First-principles data

Calculations on Li3 Mg1 Rh4 Zn4 (Cm) with PET-MAD-S 1.6 (machine-learned potential) yield an arithmetic mean of the Voigt and Reuss shear moduli of 39.69 GPa, a polycrystalline Young's modulus (Hill) of 105.8 GPa, a frequency of the highest optical mode at Γ in the computed cell of 434.3 cm^-1, an enthalpy of mixing ΔH_mix from the Amm2 end members MgRhZn and LiRhZn of 14.97 meV per atom, a Poisson's ratio (Voigt–Reuss–Hill average) of 0.334 and an aggregate compressional wave velocity V_P of 4.634 km/s. Calculations on the V_Nb⁰ defect in Nb2 O7 Sr3 (I4/mmm) (supercell of 24 atoms) with BEEF-vdW yield an electronic DOS in a window of about ±0.4 eV centered on the Fermi energy of 0.425 states/eV per atom. With r2SCAN, we obtain for the V_Ga⁰ defect in Ga1 In2 N3 (C222₁) (supercell of 24 atoms) a net magnetic moment of the simulation cell (spin only) of 3 Bohr magnetons and a largest on-site spin moment of 0.680 Bohr magnetons. With r2SCAN, we obtain for a neutral Mg vacancy (site 1 of 2) in Mg2ScVO6 (R3) (40-atom cell) a net magnetic moment of the simulation cell (spin only) of 1.997 Bohr magnetons and a largest on-site spin moment of 0.592 Bohr magnetons. Calculations on a (001)-oriented Br2 Po2 Th1 surface (C2/m) (film 6.7 angstroms in thickness) with HSE06 (remark: doubtful: this k-mesh is coarse for a metal) yield an E_vac − E_CBM of 3.99 eV. Calculations on the Pt_Au defect in Au2 Nb3 (I4/mmm) (substitution level 1/10) with HSE06 yield a ΔE_sub of -0.88 eV. With MACE-MPA-0 (machine-learned potential), we obtain for the Nb_K⁰ defect in potassium niobate (Amm2) (pure-element reservoirs, 30-atom supercell) a defect formation energy of 2.71 eV. Calculations on Ca4 S3 (R-3m) with HSE06 (remark: doubtful: it includes the strain energy of another functional's geometry) yield a formation energy from the elements of -1.96 eV/atom.